Crystal  Theory  Remark  Segregation energy of the defect from the NiAl lattice interior (negative = trapped at the boundary) [eV]
diffusion of the pair of substitutional S and a vacancy on Ni sites along the Σ5 (310)[001] symmetric tilt grain boundary in CsCl-type NiAl  DFT-PBEsol  not checked against measurements  -2.15